Computed values

| compound | symmetry | functional | E_form [eV per atom] |
|---|---|---|---|
| monoclinic SnClF | P2₁/m | r2SCAN+rVV10 | -1.83 |
| A15 Nb3Ga | Pm-3n | PBE | -0.19 |
| La4Th | I4/m | r2SCAN+rVV10 | 0.03 |
| rhombohedral PCl₃ | R-3 | r2SCAN+D4 | -0.84 |
| tetragonal PdTlPb₂I | P4/mmm | r2SCAN+rVV10 | -0.14 |
| rhombohedral Sn₂TeBr₂ | R-3m | rev-vdW-DF2 | -0.57 |
| triclinic CsNb₃S₆ | P1 | r2SCAN | -1.38 |
| triclinic InGaAl₃As₅ | P1 | r2SCAN+rVV10 | -0.52 |